Calculated properties

## second transition state in the aqueous cleavage of the Si-O bond of SiH(OH)2-OSiH3 (a cluster model of hydrogen silsesquioxane) by F⁻, 3 further explicit waters, etchant at 1 mol/L, associative path; at this point: Si-O breaks
ωB97M-V/SMD//B3LYP-D4 results
WBI of the Si–O bond to the leaving group: 0.17
IAO net charge q(Si) of the central atom: 1.72 e
partial charge on the leaving oxygen from intrinsic atomic orbital analysis: -1.04 e

## intermediate in the aqueous cleavage of the Si-O bond of Si(OH)2-O in the ring Si(OH)2O(SiH2O)3 (a cluster model of SiO2) by F⁻, 3 further explicit waters, etchant at 1 mol/L, associative path; at this point: adduct
ωB97M-V/SMD//B3LYP-D4 results
WBI of the Si–O bond to the leaving group: 0.64
IAO net charge q(Si) of the central atom: 1.90 e
partial charge on the leaving oxygen from intrinsic atomic orbital analysis: -1.02 e
Si–F Wiberg index for the newly created bond: 0.43

## second intermediate in the aqueous cleavage of the Si-O bond of Si(OH)3-OSi(OH)3 (a cluster model of SiO2) by HF with HCl, 3 further explicit waters, etchant at 1 mol/L, its parts already together, associative path; at this point: adduct
ωB97M-V/SMD//B3LYP-D4 results
WBI of the Si–O bond to the leaving group: 0.37
IAO net charge q(Si) of the central atom: 1.94 e
partial charge on the leaving oxygen from intrinsic atomic orbital analysis: -0.86 e
Si–F Wiberg index for the newly created bond: 0.53

## intermediate in the aqueous cleavage of the Si-O bond of Si(OSiH3)2(SiH3)-OSiH3 (a cluster model of silicon's native oxide) by water, 3 further explicit waters, in pure water, associative path; at this point: adduct
ωB97M-V/SMD//B3LYP-D4 results
WBI of the Si–O bond to the leaving group: 0.44
IAO net charge q(Si) of the central atom: 1.50 e
partial charge on the leaving oxygen from intrinsic atomic orbital analysis: -0.98 e